Simulation summary

ThV2O6(SeO3) in Pbcm by r2SCAN meta-GGA → electron mass parallel to the c-axis 3.4 m0, electron effective mass along a 7.0 m0, b-axis electron effective mass 12 m0
MnMg4Se5 in I-4, tetragonal by r2SCAN+rVV10 → rigidity modulus 16.5 GPa, elastic modulus (E) 44.7 GPa, Poisson ratio (ν) 0.36, density ρ 3.52 g cm⁻³, bulk modulus 51.8 GPa, universal anisotropy 1.2
cubic KCdF3 in Pm-3m by HSE06 hybrid DFT → calculated band gap 5.11 eV
MgH2Cl2 in C2/m, monoclinic by r2SCAN+rVV10 → electron effective mass at 2° from the c axis 0.90 m0, electron effective mass perpendicular to that direction 0.39 m0
ZnPtY2 in P2_1/m, monoclinic by r2SCAN meta-GGA → ε_2 at 3 eV excluding the intraband (Drude) term 5.6, ε_2 at 5 eV excluding the intraband (Drude) term 7.1
RbICl6 in C2/c, monoclinic by r2SCAN+rVV10 → calculated minimum vertical gap between the valence and conduction bands 2.55 eV, calculated E_gap with SO coupling 2.10 eV
Ga2Cs4Se5 in P-1, triclinic by r2SCAN+rVV10 → average electron effective mass 1.00 m0
BaTe in P6_3/mmc, hexagonal by r2SCAN + SOC → r2SCAN+SOC band gap 1.56 eV
TcHgF6 in C2/m, monoclinic by r2SCAN+rVV10 → calculated minimum vertical gap between the valence and conduction bands 1.82 eV, calculated E_gap with SO coupling 1.75 eV
Rb2HgTe2 in Ibam by r2SCAN+rVV10 → average Rb Bader charge 0.79 e, average Hg Bader charge 0.09 e, average Te Bader charge -0.84 e
VMgY2O6 in P2_1/c, monoclinic by r2SCAN+U → rigidity modulus 93.4 GPa, elastic modulus (E) 239 GPa, Poisson ratio (ν) 0.28, density ρ 5.23 g cm⁻³, bulk modulus 180 GPa, universal anisotropy 0.13
Ca2Pd2Sn in C2/c by r2SCAN meta-GGA → real part ε_1 of the complex permittivity for 633 nm light -6.0, imaginary part of the dielectric constant at a wavelength of 633 nm 16
Cu2AgBaF8 in I-4, tetragonal by r2SCAN+U → per-atom electron population of the occupied F(2p) states 5.7, fluorine 2p band centre (filled states only, Fermi level at zero) -3.28 eV
SrCo2GaN in Cmcm by r2SCAN meta-GGA → volume scaling exponent of the magnetic moment 1.71, bulk modulus 96.5 GPa
Ag4Mg8Ca in I4/mmm, tetragonal by r2SCAN meta-GGA → bulk elastic modulus 53 GPa
CuCs5P2 in P6_3/mmc, hexagonal by r2SCAN + SOC → valence-band spin splitting Δ_v 0.00 meV, valence-band spin-splitting strength α_v 0.00 eV Å, conduction-band spin splitting 0.00 meV, linear spin-splitting coefficient of the conduction band 0.00 eV Å